First-principles data

the gas-phase oxidative addition Ru(CO)3 + HF → RuHF(CO)3
functional: transition-state theory with Eckart tunneling on CCSD(T)//ωB97X-D3(BJ)
remark: the same calculation in ωB97M-V missed its lab check on rates; overstated, as the saddle lies below the reactants; may be far slower at low pressure; its basis overbinds saddles with such heavy atoms, so the barrier is probably too low
log10 of the high-pressure-limit rate constant (cm³ molecule⁻¹ s⁻¹) at 100 °C: -12.6
log10 of the high-pressure-limit rate constant (cm³ molecule⁻¹ s⁻¹) at 200 °C: -12.7
log10 of the high-pressure-limit rate constant (cm³ molecule⁻¹ s⁻¹) at 300 °C: -12.7
log10 of the high-pressure-limit rate constant (cm³ molecule⁻¹ s⁻¹) at 400 °C: -12.8

gas-phase protolysis PtH(MeCp)(CH3)2 + H2 → PtH2(MeCp)(CH3) + CH4
functional: transition-state theory with Eckart tunneling on PW6B95-D3(BJ)//ωB97X-D3(BJ)
remark: the same calculation in ωB97M-V missed its lab check on rates; part of the path wasn't followed, so the barrier may be higher
log10 of the high-pressure-limit rate constant (cm³ molecule⁻¹ s⁻¹) at 100 °C: -38.5
log10 of the high-pressure-limit rate constant (cm³ molecule⁻¹ s⁻¹) at 200 °C: -32.9
log10 of the high-pressure-limit rate constant (cm³ molecule⁻¹ s⁻¹) at 300 °C: -29.2
log10 of the high-pressure-limit rate constant (cm³ molecule⁻¹ s⁻¹) at 400 °C: -26.6

formation of Sn(CH2)(CH3)3 and H2 from Sn(CH3)4 and a free H atom via gas-phase abstraction
functional: transition-state theory with Eckart tunneling on CCSD(T)//ωB97X-D3(BJ)
remark: this method's rates of abstraction were about tenfold off measurements; its basis overbinds saddles with such heavy atoms, so the barrier is probably too low
log10 of the high-pressure-limit rate constant (cm³ molecule⁻¹ s⁻¹) at 100 °C: -15.2
log10 of the high-pressure-limit rate constant (cm³ molecule⁻¹ s⁻¹) at 200 °C: -14.2
log10 of the high-pressure-limit rate constant (cm³ molecule⁻¹ s⁻¹) at 300 °C: -13.4
log10 of the high-pressure-limit rate constant (cm³ molecule⁻¹ s⁻¹) at 400 °C: -12.9

gas-phase ligand exchange TiCpCl3 + AlH3 → TiHCl3 + AlH2Cp
functional: transition-state theory with Eckart tunneling on PW6B95-D3(BJ)//ωB97X-D3(BJ)
remark: not checked against measurements; in ωB97M-V at 300 °C it's limited by the products' separation, so only an upper bound; one step's saddle wasn't found in DFT
log10 of the high-pressure-limit rate constant (cm³ molecule⁻¹ s⁻¹) at 100 °C: -23.5
log10 of the high-pressure-limit rate constant (cm³ molecule⁻¹ s⁻¹) at 200 °C: -20.2
log10 of the high-pressure-limit rate constant (cm³ molecule⁻¹ s⁻¹) at 300 °C: -18.1
log10 of the high-pressure-limit rate constant (cm³ molecule⁻¹ s⁻¹) at 400 °C: -16.6

gas-phase reaction MoOCl3 + N2H4 → MoO(NH2NH)Cl2 + HCl
functional: transition-state theory with Eckart tunneling on ωB97M-V//ωB97X-D3(BJ)
remark: this method missed its lab check on rates; overstated, as the saddle lies below the reactants
log10 of the high-pressure-limit rate constant (cm³ molecule⁻¹ s⁻¹) at 100 °C: -12.1
log10 of the high-pressure-limit rate constant (cm³ molecule⁻¹ s⁻¹) at 200 °C: -12.8
log10 of the high-pressure-limit rate constant (cm³ molecule⁻¹ s⁻¹) at 300 °C: -13.2
log10 of the high-pressure-limit rate constant (cm³ molecule⁻¹ s⁻¹) at 400 °C: -13.5

gas-phase silyl group transfer between PtCl2(CO)2 and SiHCl3 producing Pt(SiCl3)Cl(CO)2 and HCl
functional: transition-state theory with Eckart tunneling on ωB97M-V//ωB97X-D3(BJ)
remark: not checked against measurements; a lower saddle may exist
log10 of the high-pressure-limit rate constant (cm³ molecule⁻¹ s⁻¹) at 100 °C: -32.6
log10 of the high-pressure-limit rate constant (cm³ molecule⁻¹ s⁻¹) at 200 °C: -29.0
log10 of the high-pressure-limit rate constant (cm³ molecule⁻¹ s⁻¹) at 300 °C: -26.6
log10 of the high-pressure-limit rate constant (cm³ molecule⁻¹ s⁻¹) at 400 °C: -24.9

gas-phase reaction Ta(OH)2F3 + H2O → Ta(OH)3F2 + HF
functional: transition-state theory with Eckart tunneling on PBE0-D3(BJ)//ωB97X-D3(BJ)
remark: the same calculation in ωB97M-V missed its lab check on rates
log10 of the high-pressure-limit rate constant (cm³ molecule⁻¹ s⁻¹) at 100 °C: -16.1
log10 of the high-pressure-limit rate constant (cm³ molecule⁻¹ s⁻¹) at 200 °C: -15.3
log10 of the high-pressure-limit rate constant (cm³ molecule⁻¹ s⁻¹) at 300 °C: -14.8
log10 of the high-pressure-limit rate constant (cm³ molecule⁻¹ s⁻¹) at 400 °C: -14.4

gas-phase reaction RuCp2 + Si(OCH3)(OSiH3)3 → Ru(CH3O)Cp + Si(OSiH3)3(cyclo[CHCHCHCHCH]), second reactant: a molecular model of a methoxy group; surface modeled: silica
functional: transition-state theory with Eckart tunneling on PW6B95-D3(BJ)//ωB97X-D3(BJ)
remark: not checked against measurements; another of the model's groups binds in the highest saddle, which may lie too low; a lower saddle may exist
log10 of the high-pressure-limit rate constant (cm³ molecule⁻¹ s⁻¹) at 100 °C: -58.3
log10 of the high-pressure-limit rate constant (cm³ molecule⁻¹ s⁻¹) at 200 °C: -49.6
log10 of the high-pressure-limit rate constant (cm³ molecule⁻¹ s⁻¹) at 300 °C: -43.8
log10 of the high-pressure-limit rate constant (cm³ molecule⁻¹ s⁻¹) at 400 °C: -39.7

gas-phase OA reaction Rh(hfac)(CO)2 + SiH2Cl2 ⟶ Rh(SiH2Cl)(hfac)Cl(CO)2, hfac: hexafluoroacetylacetonate
functional: transition-state theory with Eckart tunneling on PBE0-D3(BJ)//ωB97X-D3(BJ)
remark: the same calculation in ωB97M-V missed its lab check on rates; may be far slower at low pressure
log10 of the high-pressure-limit rate constant (cm³ molecule⁻¹ s⁻¹) at 100 °C: -28.1
log10 of the high-pressure-limit rate constant (cm³ molecule⁻¹ s⁻¹) at 200 °C: -25.4
log10 of the high-pressure-limit rate constant (cm³ molecule⁻¹ s⁻¹) at 300 °C: -23.7
log10 of the high-pressure-limit rate constant (cm³ molecule⁻¹ s⁻¹) at 400 °C: -22.4

gas-phase ligand exchange InF3 + Si(CH3)3(N(CH3)2) → In(N(CH3)2)F2 + SiF(CH3)3
functional: transition-state theory with Eckart tunneling on PBE0-D3(BJ)//ωB97X-D3(BJ)
remark: not checked against measurements; overstated, as the saddle lies below the reactants
log10 of the high-pressure-limit rate constant (cm³ molecule⁻¹ s⁻¹) at 100 °C: -9.7
log10 of the high-pressure-limit rate constant (cm³ molecule⁻¹ s⁻¹) at 200 °C: -10.6
log10 of the high-pressure-limit rate constant (cm³ molecule⁻¹ s⁻¹) at 300 °C: -11.5
log10 of the high-pressure-limit rate constant (cm³ molecule⁻¹ s⁻¹) at 400 °C: -12.1

the gas-phase ligand exchange Si(CH2CH3)(CH3)3 + Zn(C2H5)2 → Si(CH2CH3)2(CH3)2 + Zn(C2H5)(CH3)
functional: transition-state theory with Eckart tunneling on r2SCAN-D4//ωB97X-D3(BJ)
remark: not checked against measurements
log10 of the high-pressure-limit rate constant (cm³ molecule⁻¹ s⁻¹) at 100 °C: -44.4
log10 of the high-pressure-limit rate constant (cm³ molecule⁻¹ s⁻¹) at 200 °C: -38.6
log10 of the high-pressure-limit rate constant (cm³ molecule⁻¹ s⁻¹) at 300 °C: -34.7
log10 of the high-pressure-limit rate constant (cm³ molecule⁻¹ s⁻¹) at 400 °C: -32.0

the gas-phase protolysis SiH(CH3)(OCH3)2 + CH3OH → SiH(OCH3)3 + CH4
functional: transition-state theory with Eckart tunneling on PBE0-D3(BJ)//ωB97X-D3(BJ)
remark: the same calculation in ωB97M-V missed its lab check on rates
log10 of the high-pressure-limit rate constant (cm³ molecule⁻¹ s⁻¹) at 100 °C: -35.1
log10 of the high-pressure-limit rate constant (cm³ molecule⁻¹ s⁻¹) at 200 °C: -31.0
log10 of the high-pressure-limit rate constant (cm³ molecule⁻¹ s⁻¹) at 300 °C: -28.2
log10 of the high-pressure-limit rate constant (cm³ molecule⁻¹ s⁻¹) at 400 °C: -26.2